Q: What does r2SCAN+rVV10 give for monoclinic TlFeTe2 (C2/m)?
A: The density is 6.96 g/cm³, the energy above competing phases is 6 meV/atom and the cohesive energy is 3.26 eV/atom.

Task: estimate the r2SCAN+rVV10 result for Hf2Te5 (P21/m).
Answer: density 7.76 g/cm³, energy above competing phases 16 meV/atom, cohesive energy 4.53 eV/atom and states at Fermi level 0.08 per eV per atom

Task: estimate the r2SCAN+rVV10 result for rhombohedral NiGaTe2 (R-3m).
Answer: density 6.88 g/cm³, energy above competing phases 35 meV/atom, cohesive energy 3.54 eV/atom and states at Fermi level 0.30 per eV per atom

Q: What does r²SCAN give for monoclinic Au2IrO3 (P2)?
A: The density is 13.05 g/cm³, the energy above competing phases is 60 meV/atom, the cohesive energy is 4.20 eV/atom and the states at Fermi level is 0.38 per eV per atom.

Q: What does r²SCAN give for In6IrO12 (R-3)?
A: The density is 7.66 g/cm³, the energy above competing phases is 22 meV/atom and the cohesive energy is 4.52 eV/atom.

Q: What does r²SCAN give for monoclinic Ag5Au3Si2 (P21/m)?
A: The density is 10.97 g/cm³, the energy above competing phases is 33 meV/atom, the cohesive energy is 3.42 eV/atom and the states at Fermi level is 0.23 per eV per atom.

Q: What does r²SCAN give for orthorhombic Ca3LaGaSb4 (Pca21)?
A: The density is 4.80 g/cm³, the energy above competing phases is 9 meV/atom and the cohesive energy is 3.68 eV/atom.

Q: What does r²SCAN give for Th4CoC3 (Pm-3m)?
A: The density is 10.87 g/cm³, the cohesive energy is 6.67 eV/atom and the states at Fermi level is 0.509 per eV per atom.

Task: estimate the r2SCAN+rVV10 result for monoclinic CrP4 (chromium tetraphosphide) (P21/c).
Answer: density 3.65 g/cm³, cohesive energy 3.88 eV/atom and states at Fermi level 0.499 per eV per atom

Task: estimate the r²SCAN result for triclinic SnPO3Cl3 (P-1).
Answer: density 2.94 g/cm³, energy above competing phases 24 meV/atom and cohesive energy 4.06 eV/atom

Task: estimate the r²SCAN result for monoclinic LuAu2CrS4 (C2/c).
Answer: density 7.04 g/cm³ and cohesive energy 4.37 eV/atom

Q: What does r2SCAN+rVV10 give for cubic Zr(CO3)2 (zirconium(IV) carbonate) (Pa-3)?
A: The density is 2.85 g/cm³, the energy above competing phases is 23 meV/atom and the cohesive energy is 6.44 eV/atom.

Task: estimate the r2SCAN+U result for triclinic NiV2O5 (P-1).
Answer: density 4.49 g/cm³ and energy above competing phases 10 meV/atom

Task: estimate the GGA-PBEsol result for trigonal Mg3W7N12 (P-31m).
Answer: density 11.43 g/cm³, energy above competing phases 0 meV/atom and states at Fermi level 0.03 per eV per atom

Task: estimate the GGA-PBEsol result for ZrMoGa3 (C2/m).
Answer: density 8.13 g/cm³ and states at Fermi level 0.40 per eV per atom

Q: What does r²SCAN give for Ba2NiAlN3 (P21/c)?
A: The density is 5.21 g/cm³, the energy above competing phases is 34 meV/atom and the cohesive energy is 4.70 eV/atom.

Task: estimate the r2SCAN+rVV10 result for HfWO5 (Cc).
Answer: density 8.75 g/cm³, energy above competing phases 50 meV/atom and cohesive energy 7.13 eV/atom

Q: What does r²SCAN give for trigonal Ta2VMnFe2Sb3 (P3m1)?
A: The density is 9.95 g/cm³, the energy above competing phases is 77 meV/atom, the cohesive energy is 4.67 eV/atom and the states at Fermi level is 0.41 per eV per atom.

Task: estimate the r2SCAN+rVV10 result for orthorhombic CeNb2Sb4 (Cmmm).
Answer: density 7.19 g/cm³, energy above competing phases 285 meV/atom, cohesive energy 4.51 eV/atom and states at Fermi level 0.65 per eV per atom

Task: estimate the r²SCAN result for SrY3HfN5 (P21/m).
Answer: density 6.90 g/cm³, energy above competing phases 16 meV/atom and cohesive energy 6.25 eV/atom

Q: What does r2SCAN+rVV10 give for monoclinic Sc2InTe5 (C2/m) (without spin polarization)?
A: The density is 5.71 g/cm³ and the cohesive energy is 3.93 eV/atom.

Q: What does r2SCAN+U give for orthorhombic Li5Mn7O16 (Pnnm)?
A: The density is 4.12 g/cm³ and the energy above competing phases is -8 meV/atom.

Task: estimate the r²SCAN result for cubic FrAu (Pm-3m).
Answer: density 8.52 g/cm³ and energy above competing phases 5 meV/atom

Q: What does r2SCAN+rVV10 give for cubic TaFeRuAl (F-43m)?
A: The density is 11.17 g/cm³ and the cohesive energy is 6.45 eV/atom.